MgSb2 (P21/m), (010) slab, thickness t = 10.1 Å
functional: PBEsol
DOS near E_F (about ±0.2 eV): 0.540 states/eV per atom

Na2CuInP2, (001) film, about 7 Å thick, with Hg for the outermost Na
functional: r²SCAN+D3(BJ)
DOS near E_F (about ±0.2 eV): 0.511 states/eV per atom

ordered Hf0.5Zr0.5, (11-20)-oriented film, about 10 Å thick, with gallium in place of the outermost hafnium
functional: PBEsol
DOS near E_F (about ±0.2 eV): 1.272 states/eV per atom

HfTaSi (Ima2), (010) surface, 6.3 Å film
functional: PBE
DOS near E_F (about ±0.2 eV): 0.973 states/eV per atom

Zr2PdZn (P4/mmm), (110) surface, 9.5 Å film
functional: PBE
DOS near E_F (about ±0.2 eV): 1.230 states/eV per atom

NbTaCN (Cm), (010) slab, thickness t = 9.0 Å
functional: PBE
DOS near E_F (about ±0.2 eV): 0.571 states/eV per atom

RuCoAl2 (Fm-3m)
functional: LDA
DOS near E_F (about ±0.2 eV): 0.582 states/eV per atom
average Fermi velocity: 4.416 10⁵ m/s

rutile VO2 (P42/mnm), (100) surface, 9.1 Å film
functional: r2SCAN
DOS near E_F (about ±0.2 eV): 0.632 states/eV per atom

ferric oxide (Fe2O3) (R-3c), (0001) slab, thickness t = 6.6 Å
functional: WC
DOS near E_F (about ±0.2 eV): 0.723 states/eV per atom
spin polarisation of the electronic states near the Fermi level: -98.79 %
maximum local spin moment: 3.553 μ_B

NiPdSi2 (P21/m), (010) slab, thickness t = 10.1 Å
functional: PBE
DOS near E_F (about ±0.2 eV): 0.362 states/eV per atom

monoclinic cobalt monogermanide
functional: BLYP
DOS near E_F (about ±0.2 eV): 0.535 states/eV per atom

GaTi2 (P63/mmc)
functional: LDA (VWN)
DOS near E_F (about ±0.2 eV): 1.202 states/eV per atom

D023 zirconium trialuminide (I4/mmm), (100) slab, thickness t = 10.0 Å
functional: r2SCAN
DOS near E_F (about ±0.2 eV): 0.374 states/eV per atom

Ta (Im-3m), (110) surface, 11.6 Å film
functional: LDA
DOS near E_F (about ±0.2 eV): 1.353 states/eV per atom

CuLaSbO (P4/nmm), (101) slab, thickness t = 7.6 Å
functional: PBE+D3(BJ)
DOS near E_F (about ±0.2 eV): 0.354 states/eV per atom

C1b PtMnSb, (110) slab, thickness t = 4.4 Å
functional: BLYP
DOS near E_F (about ±0.2 eV): 0.695 states/eV per atom
spin polarisation of the electronic states near the Fermi level: 57.77 %
maximum local spin moment: 3.903 μ_B

rhodium (Rh), (110)-oriented film, thickness t ≈ 8 Å
functional: rev-vdW-DF2
DOS near E_F (about ±0.2 eV): 1.648 states/eV per atom

ordered Ba0.5Sr0.5Ga1.5Al0.5 (P3m1), (11-20) slab, thickness t = 4.4 Å
functional: PBEsol
remark: doubtful
DOS near E_F (about ±0.2 eV): 0.554 states/eV per atom

hexagonal close-packed aluminum, (11-20) slab, thickness t = 5.7 Å
functional: PBE
DOS near E_F (about ±0.2 eV): 0.478 states/eV per atom

PdIr2 (I4/mmm), (100) slab, thickness t = 6.9 Å
functional: PBE
DOS near E_F (about ±0.2 eV): 1.810 states/eV per atom

titanium monosilicide (TiSi) (Cmmm), (010) slab, thickness t = 6.1 Å
functional: PBE
DOS near E_F (about ±0.2 eV): 0.702 states/eV per atom

C40 tantalum disilicide (P6222), (0001) slab, thickness t = 8.7 Å
functional: PBE
DOS near E_F (about ±0.2 eV): 0.707 states/eV per atom

C40 vanadium disilicide (P6422)
functional: BLYP
DOS near E_F (about ±0.2 eV): 0.580 states/eV per atom

PbMg (R-3m), (11-20) slab, thickness t = 7.1 Å
functional: PBE
DOS near E_F (about ±0.2 eV): 0.371 states/eV per atom

hcp Pb (P63/mmc), (0001) surface, 5.8 Å film
functional: LDA
DOS near E_F (about ±0.2 eV): 0.486 states/eV per atom

MnP-type nickel monosilicide (Pnma), (001) slab, thickness t = 5.5 Å
functional: PBEsol
DOS near E_F (about ±0.2 eV): 0.628 states/eV per atom

D023 HfAl3 (I4/mmm)
functional: r2SCAN
DOS near E_F (about ±0.2 eV): 0.265 states/eV per atom

Hf4Al2CN (P-3m1), (11-20) surface, 4.8 Å film
functional: PBE
DOS near E_F (about ±0.2 eV): 0.648 states/eV per atom

RhTi (R-3m), (11-20) slab, thickness t = 10.2 Å
functional: AM05
DOS near E_F (about ±0.2 eV): 1.078 states/eV per atom

SnMo3, (0001)-oriented film, about 9 Å thick, with silicon in place of the outermost tin
functional: LDA
DOS near E_F (about ±0.2 eV): 0.530 states/eV per atom

orthorhombic palladium monosilicide, (100) slab, thickness t = 16.6 Å
functional: PBE
DOS near E_F (about ±0.2 eV): 0.353 states/eV per atom

molybdenum mononitride (MoN) (P63/mmc), (11-20) slab, thickness t = 5.6 Å
functional: PBE
DOS near E_F (about ±0.2 eV): 0.556 states/eV per atom